## Zr2Co2Al in Immm, (100) surface, 6.0 Å film
DFT (PBEsol) results
mean density of states in a window of roughly ±0.2 eV centred on E_F: 0.975 states/eV per atom

## HfAs(0 0 1) in #63, film thickness 4.4 Å
BEEF-vdW results
mean density of states in a window of roughly ±0.2 eV centred on E_F: 0.637 states/eV per atom